- Y2MoO6 (Ccce, no. 68), start: r²SCAN, carriers: holes: G0W0 from r²SCAN, with spin-orbit coupling where it matters, averaged at 300 K, over all directions mean hole mass by G0W0 1.97 mₑ
- ScSiSe3 (P-31m, no. 162), start: r²SCAN, carriers: holes: G0W0 from r²SCAN, with spin-orbit coupling where it matters, averaged at 300 K, over all directions mean hole mass by G0W0 1.55 mₑ
- SiC (P63), start: r²SCAN, carriers: holes: G0W0 from r²SCAN, with spin-orbit coupling where it matters, averaged at 300 K, over all directions mean hole mass by G0W0 1.07 mₑ; vs experiment: SiC (6H, P63mc): hole mass 1 m_e
- ordered Ga0.875Al0.125Sb0.5As0.5 (P-42m, no. 111), start: r²SCAN, carriers: holes: G0W0 from r²SCAN, with spin-orbit coupling where it matters, averaged at 300 K, over all directions mean hole mass by G0W0 0.24 mₑ
- Bi2Mg6Al3SbTe6 (P31m, no. 157), start: r²SCAN, carriers: holes: G0W0 from r²SCAN, with spin-orbit coupling where it matters, averaged at 300 K, over all directions mean hole mass by G0W0 0.22 mₑ
- Tl2Si2O5 (P63/mmc): G0W0 from r²SCAN, with spin-orbit coupling where it matters, averaged at 300 K, over all directions mean hole mass by G0W0 2.76 mₑ
- MgAlBiTe (R3m, no. 160): G0W0 from r²SCAN, with spin-orbit coupling where it matters, averaged at 300 K, over all directions mean hole mass by G0W0 0.13 mₑ
- ZnGeTe2 (P3m1, no. 156): G0W0 from r²SCAN, with spin-orbit coupling where it matters, averaged at 300 K, over all directions mean hole mass by G0W0 0.48 mₑ
- lead metaniobate (C2/c, no. 15): G0W0 from r²SCAN, with spin-orbit coupling where it matters, averaged at 300 K, over all directions mean hole mass by G0W0 2.65 mₑ
- Ra6Zr2Ti3SnO18 (P-3m1, no. 164), start: r²SCAN, carriers: holes: G0W0 from r²SCAN, with spin-orbit coupling where it matters, averaged at 300 K, over all directions mean hole mass by G0W0 1.05 mₑ
- AlGeO3 (P-3, no. 147): G0W0 from r²SCAN, with spin-orbit coupling where it matters, averaged at 300 K, over all directions mean hole mass by G0W0 1.32 mₑ
- ScSnS3 (R-3), start: r²SCAN, carriers: holes: G0W0 from r²SCAN, with spin-orbit coupling where it matters, averaged at 300 K, over all directions mean hole mass by G0W0 0.89 mₑ
- MgZnAs2 (Pca21), start: r²SCAN, carriers: holes: G0W0 from r²SCAN, with spin-orbit coupling where it matters, averaged at 300 K, over all directions mean hole mass by G0W0 0.33 mₑ
- Mg2InSbTe2 (P63mc): G0W0 from r²SCAN, with spin-orbit coupling where it matters, averaged at 300 K, over all directions mean hole mass by G0W0 0.23 mₑ
- BiMgZnSc3S8 (R3m, no. 160), start: r²SCAN, carriers: holes: G0W0 from r²SCAN, with spin-orbit coupling where it matters, averaged at 300 K, over all directions mean hole mass by G0W0 0.90 mₑ
- W7Te12S14 (P3, no. 143), start: r²SCAN, carriers: holes: G0W0 from r²SCAN, with spin-orbit coupling where it matters, averaged at 300 K, over all directions mean hole mass by G0W0 0.88 mₑ
- Th3GeO8 (P4/nbm, no. 125), start: r²SCAN, carriers: holes: G0W0 from r²SCAN, with spin-orbit coupling where it matters, averaged at 300 K, over all directions mean hole mass by G0W0 7.66 mₑ
- wurtzite boron phosphide (P6_3mc, no. 186): G0W0 from r²SCAN, with spin-orbit coupling where it matters, averaged at 300 K, over all directions mean hole mass by G0W0 0.46 mₑ
- Sr3BiN (Pm-3m), start: r²SCAN, carriers: holes: G0W0 from r²SCAN, with spin-orbit coupling where it matters, averaged at 300 K mean hole mass by G0W0 0.20 mₑ
- BeB2S4 (I-4): G0W0 from r²SCAN, with spin-orbit coupling where it matters, averaged at 300 K, over all directions mean hole mass by G0W0 0.79 mₑ
- ScSbO3 (R-3), start: r²SCAN, carriers: holes: G0W0 from r²SCAN, with spin-orbit coupling where it matters, averaged at 300 K, over all directions mean hole mass by G0W0 1.53 mₑ
- cubic spinel zinc thioaluminate: G0W0 from r²SCAN, with spin-orbit coupling where it matters, averaged at 300 K, over all directions mean hole mass by G0W0 0.75 mₑ
- Th2GeO6 (Ccce, no. 68), start: r²SCAN, carriers: holes: G0W0 from r²SCAN, with spin-orbit coupling where it matters, averaged at 300 K, over all directions mean hole mass by G0W0 2.60 mₑ
- zinc silicate (I-42d, no. 122): G0W0 from r²SCAN, with spin-orbit coupling where it matters, averaged at 300 K, over all directions mean hole mass by G0W0 4.52 mₑ
- ordered InSb0.25P0.75 (P-4m2, no. 115), start: r²SCAN, carriers: holes: G0W0 from r²SCAN, with spin-orbit coupling where it matters, averaged at 300 K, over all directions mean hole mass by G0W0 0.27 mₑ
- SrIn2AsP (P21/m): G0W0 from r²SCAN, with spin-orbit coupling where it matters, averaged at 300 K, over all directions mean hole mass by G0W0 0.66 mₑ
- Ca2Sb2O7 (Imma), start: r²SCAN, carriers: holes: G0W0 from r²SCAN, with spin-orbit coupling where it matters, averaged at 300 K, over all directions mean hole mass by G0W0 2.37 mₑ